Calculated properties

formula, symmetry, functional, B_0 [GPa]
MnPd9In2, P4/mmm, r2SCAN meta-GGA, 161
Mo2Cr3Fe, R-3m, r2SCAN meta-GGA, 247